crystal; symmetry; theory; resistivity at 300 K of a square wire 8 nm wide in r2SCAN [μΩ cm]
ScGaAl2; P4/mmm; r²SCAN; 24.6
LaIrSi2; Cmcm; r²SCAN; 30.3
ThCo2Be2; I4/mmm; r²SCAN; 16.8
Th2GeAs; P4/mmm; r²SCAN; 32.3
ThCoGe3; I4mm; r²SCAN; 31.5
ThCoSi3; I4mm; r²SCAN; 33.8
La3As2Te; P-3m1; r²SCAN; 51.4
Li2Pd3Cu2; P-3m1; r²SCAN; 7.6
Ti4Tc2C5; P-3m1; r²SCAN; 78.6
ZrNi2Si2; I4/mmm; r²SCAN; 16.6
CaTh2As3; Immm; r²SCAN; 44.5
SrPdGe2; Cmcm; r²SCAN; 31.4
LuAlC; Cmcm; r²SCAN; 38.3
Heusler LuNi2Sn; Fm-3m; r²SCAN; 58.6
Li3In2; R-3m; r²SCAN; 27.5
Pt4ZnGaSi; P4/mmm; r²SCAN; 12.6
LaO; P4/nmm; r²SCAN; 41.9
PdAlO2; R-3m; r²SCAN; 10.9
SrPd2As2; I4/mmm; r²SCAN; 30.5
ZrBeSi; P-6m2; r²SCAN; 60.8
NiCuZn; I4mm; r²SCAN; 15.1
Ni5Be4Si3; R-3m; r²SCAN; 17.5
Rb2Pd2TlBi; Pm; r²SCAN; 67.9
Na2PdH2; I4/mmm; r²SCAN; 67.1